Computed values

Q: What does PBEsol give for a neutral Ti vacancy (site 1 of 2) in ZrTi2VN4 (F222) (32-atom cell, from the pure elements)?
A: The formation energy is 3.3 eV.

Task: estimate the PET-MAD-S 1.6 (machine-learned potential) result for monoclinic ordered In₀.₂₅Al₀.₇₅P₀.₅Sb₀.₂₅As₀.₂₅ (Cm).
Answer: bulk modulus 65 GPa

Q: What does HSE03 give for a (100)-oriented surface of monoclinic BaSnNb₂O₈ (C2/m) (9.0 Å film)?
A: The calculated smallest direct gap is 2.774 eV.

Task: estimate the HSE06 result for a neutral vacant Ge site in tetragonal BaZn₂AlGe (I4mm) (25-atom cell, from the pure elements) (remark: doubtful: it includes the strain energy of another functional's geometry).
Answer: formation energy 1.9 eV

Task: estimate the r²SCAN+rVV10 result for tetragonal NbNiCuAl (I4̄m2).
Answer: density of states within about 0.4 eV of the Fermi level 0.513 states/eV per atom

Q: What does optB88-vdW give for LaSc2Ga2 (I4/mmm)?
A: The density of states within about 0.4 eV of the Fermi level is 1.029 states/eV per atom.

Q: What does r²SCAN+D3(BJ) give for the (001) surface of AgAs2 (P21/c) (15.4 Å film)?
A: The surface energy is 1.0 J/m².

Q: What does PBEsol give for a (110)-oriented surface of tetragonal Zr₂Ti₂CrN₅ (I4/mmm) (4.4 Å film) (remark: doubtful: the cell isn't fully relaxed)?
A: The work function is 2.6 eV.